Calculated properties

1. Si, substitutional Tc atom (Tc<sub>Si</sub>), charge 0, spin 1/2, about D2d symmetry, nucleus: Si with 4 Si at 2.35 to 2.36 Å, 3.87 Å from the atom with the most spin, mean of 8 alike: HSE (remark: the isotropic part lacks core polarization) ²⁹Si isotropic hyperfine coupling constant -2.72 MHz, b(²⁹Si) (A∥ = a + 2b) -0.56 MHz
2. 4H-SiC (space group P63mc), B on C's site next to B on Si's site, 4H polytype, charge -1, spin 1/2, on the hexagonal site of Si and the quasi-cubic site of C, about Cs symmetry, nucleus: Si with 4 C at 1.88 to 1.90 Å, 4.65 Å from the atom with the most spin, mean of 2 alike: PBEsol on HSE06 geometries (remark: the isotropic part lacks core polarization) ²⁹Si isotropic hyperfine coupling constant -21.1 MHz, b(²⁹Si) (A∥ = a + 2b) -3.88 MHz
3. beta-N<sub>4</sub>Si<sub>3</sub> (space group P6<sub>3</sub>/m, No. 176), Mn dopant on a Si site (Mn<sub>Si</sub>), charge 0, spin 3/2, about Cs symmetry, nucleus: Si with 4 N at 1.72 to 1.74 Å, 3.07 Å from the atom with the most spin: PBEsol on HSE06 geometries (remark: the isotropic part lacks core polarization) ²⁹Si isotropic hyperfine coupling constant -2.60 MHz, b(²⁹Si) (A∥ = a + 2b) -0.55 MHz
4. α-quartz SiO2 (space group P3221), P on Si's site next to interstitial O, charge 0, spin 1/2, about C2 symmetry, nucleus: Si with 4 O at 1.61 to 1.62 Å, 3.2 Å from the atom with the most spin, mean of 2 alike: HSE (remark: the isotropic part lacks core polarization) ²⁹Si isotropic hyperfine coupling constant 4.78 MHz, b(²⁹Si) (A∥ = a + 2b) -0.45 MHz
5. Si2N2O (space group Cmc21), Fe on Si's site, charge -1, spin 5/2, about C1 symmetry, nucleus: Si with 1 O at 1.63 Å and 3 N at 1.67 to 1.74 Å, 2.99 Å from the atom with the most spin: r²SCAN on HSE06 geometries (remark: the isotropic part lacks core polarization) ²⁹Si isotropic hyperfine coupling constant -2.94 MHz, b(²⁹Si) (A∥ = a + 2b) -0.51 MHz